## BiCuSr (P6₃/mmc, No. 194)
r²SCAN results
density ρ: 7.20 g/cm^3
cohesive energy per atom: 3.30 eV per atom
electronic density of states at the Fermi level N(E_F): 0.01 per eV per atom

## Er3NiSi3 (C2/m)
r²SCAN results
mean atomic volume: 19.0 Å3/atom

## BiCa₂MnO₆(011) surface (P1̄, No. 2)
r²SCAN results
surface energy per unit area: 0.68 J m-2

## AlH₅Rb₂ (Pnma, No. 62)
r²SCAN results
mean ΔE for complete H₂ loss: 0.99 eV per molecule
total mass fraction releasable as H₂: 2.48 %